Compound; Space group; System; Theory; Remark; Result
isolated Al adatom on strained Cu(110) (in-plane εxx = εyy = −3%); -; -; transition-state theory on RPBE with r²SCAN+rVV10's prefactor; "not checked against measurements; the adatom is metastable, as it's lower once it enters or rearranges the surface"; "k_hop,2 per path, second-easiest direction (T = 25 °C) 6.5e-06 s⁻¹; k_hop,2 per path, second-easiest direction (T = 100 °C) 0.027 s⁻¹; k_hop,2 per path, second-easiest direction (T = 250 °C) 380 s⁻¹; k_hop,2 per path, second-easiest direction (T = 400 °C) 74000 s⁻¹"
β-gallium(III) oxide; -; defect pair of S at the O position and a vacancy on the Ga sublattice, 4 O around the Ga site (mean 1.84 Å) and 3 Ga around the O site (mean 1.87 Å), M = 0 μ_B for charge +1, 1 μ_B for charge 0; HSE06; "one charge is never the lowest (negative U); the same atoms are lower as another defect; it has rearranged away from the named sites; from an extrapolated curve; such barriers missed their lab check, and real ones can be far lower"; "classical electron capture barrier at charge +1 from the configuration coordinate diagram 0.66 eV; Marcus barrier for conduction-band electron capture by the +1 charge state 0.45 eV"
ZnTe; F-43m; Ga on Zn's site, charge +1, no free-carrier scattering, 1e20 defects/cm³; HSE06 (partly with r²SCAN force constants) + T-matrix and Boltzmann transport; "the same calculation in r2SCAN missed its lab check on dopants that give free carriers; the defect's scattering is probably a little low"; "mean defect-induced phonon scattering rate at 0.5 THz 0.018 ns⁻¹; mean defect-induced phonon scattering rate at 1 THz 0.39 ns⁻¹; mean defect-induced phonon scattering rate at 1.5 THz 5.5 ns⁻¹; mean defect-induced phonon scattering rate at 2 THz 8.8 ns⁻¹"
tetragonal PbTiO3; P4mm; Pt on Ti's site; HSE06; -; "shortest Pt–O separation, defect charge +1 1.87 Å; Δr(Pt) from the lattice site, q = +1 0.43 Å; shortest Pt–O separation, defect charge 0 1.96 Å; Δr(Pt) from the lattice site, q = 0 0.37 Å; shortest Pt–O separation, defect charge -2 2.00 Å; Δr(Pt) from the lattice site, q = -2 0.27 Å"
β-silicon carbide; -; Fe at the Si position, 3C polytype, charge +1, spin 1/2, about D2d symmetry, nucleus: Fe with 4 C at 1.89 to 1.90 Å, part of the defect and with the most spin; HSE06; "the ground state is unsure; may be spin-contaminated"; "atomic spin population (Voronoi partitioning) 1.736 electrons; s-projected spin magnetization within the atom's PAW sphere 0.016 electrons; integrated p spin density inside the atomic PAW sphere -0.042 electrons; atomic d spin population ρd (PAW sphere) 1.705 electrons"
β-Si3N4(0001) with 6.0 NH2 and 6.0 NH per nm²; -; reaction N-H* + ScCp3 → N-Sc(C5H5)2* + CpH (first ligand exchange), 1.50 nm² cell; HSE06-D3(BJ)//r²SCAN+rVV10; -; "calculated electronic gap of the thin slab model with its surface states prior to the reaction step 4.14 eV; E_HOMO − E_vac of the slab before the reaction step -4.87 eV; E_LUMO of the slab vs. vacuum (before the step) -0.73 eV; calculated thin-slab band gap with surface states for the product surface after any gaseous product has desorbed 3.35 eV; slab HOMO energy vs. vacuum after reaction (any gas-phase product removed) -4.88 eV; lowest unoccupied eigenvalue of the final-state slab (E_vac = 0, any gas-phase product removed) -1.53 eV"
reaction Sc(Me-amd)Cp2(g) + 15/8 SiH2Cl2(g) → ScSi(s) + 5/2 CpH(g) + 7/8 SiHCl3(g) + 3/2 HCN(g) + 17/8 H2(g) + 1/4 N2(g) + 9/8 HCl(g); -; Me-amd: N,N'-dimethylacetamidinate; CCSD(T) with measured sublimation enthalpies and rev-vdW-DF2's formation energy of the solid; -; enthalpy of reaction at 298 K 6.00 eV
Zn/Ge co-substituted wurtzite AlN with cation-site fractions of 25% Zn and 25% Ge; -; unstressed, one Al24Zn12Ge12N48 SQS, uniform polarity inversion across the flat-layer hexagonal state; HSE06 on r²SCAN+rVV10 geometries; -; calculated bandgap energy (at the transition state) 1.87 eV